Simulation summary

At the PBEsol on HSE06 geometries level, a Si vacancy (charge -1; spin moment 1 μB; 2.2 Å into the 4H-SiC from the interface; nearest its centre are C at 0.5 Å, C at 1.6 Å and C at 1.7 Å) in a stack of SiO2 on 4H-SiC(11-20) (remark: atoms' shifts narrowly missed their lab check; one small model of the interface; includes a wider rearrangement of the stack; atoms move off their sites) shows an initial-state Si 2p binding-energy shift caused by the defect (one atom 2.9 Å from the defect's centre, the higher in value of 2 sorts there) of -0.44 eV, an initial-state Si 2p binding-energy shift caused by the defect (one atom 3.0 Å from the defect's centre, the lower in value of 2 sorts there) of -0.37 eV, an initial-state Si 2p binding-energy shift caused by the defect (mean over 3 atoms 3.0 Å from the defect's centre, the higher in value of 2 sorts there) of -0.26 eV, an initial-state Si 2p binding-energy shift caused by the defect (one atom 3.1 Å from the defect's centre, the 3rd highest in value of 3 sorts there) of -0.42 eV, an initial-state Si 2p binding-energy shift caused by the defect (mean over 2 atoms 3.1 Å from the defect's centre, the 2nd highest in value of 3 sorts there) of -0.31 eV and an initial-state Si 2p binding-energy shift caused by the defect (mean over 2 atoms 3.1 Å from the defect's centre, the highest in value of 3 sorts there) of -0.20 eV.